compound  system  theory  remark  log10 of the uptake rate on Mo(110) over that on Si3N4 (150 °C)  log10 of the uptake rate on Mo(110) over that on Si3N4 (250 °C)  log10 of the uptake rate on Mo(110) over that on Si3N4 (350 °C)
bare Mo(110) versus amorphous Si3N4 with 4.3 NH2 and 4.3 NH per nm²  initial uptake of dicarbonyl(methylcyclopentadienyl)(nitrosyl)molybdenum after the inhibitor bis(dimethylamino)dimethylsilane (100 Pa; a layer with a one-molecule gap in each cell wherever it stays), precursor at 10 Pa  transition-state theory on optB88-vdW//r2SCAN+rVV10 (no better than guessing on published processes)  r2SCAN+rVV10 missed its lab check on sticking probabilities; first steps on ideal surfaces, not a film's selectivity; one patch of a glass that a learned potential made; the slab has a lower form; this approach missed its lab check on selectivity; uptake on Mo(110) may be too high  9.8  9.0  8.4